Computed values

When Ba$_2$Pt$_4$Ga$_3$Sb in P-4m2, No. 115 is calculated with DFT-r2SCAN, the ε$_1$ at 633 nm is -9.7 and the imaginary dielectric function ε$_2$(633 nm) is 17.

When Y3Pd8Zn in R3m is calculated with DFT-r2SCAN, the ε$_1$ at 633 nm is 3.7 and the imaginary dielectric function ε$_2$(633 nm) is 22.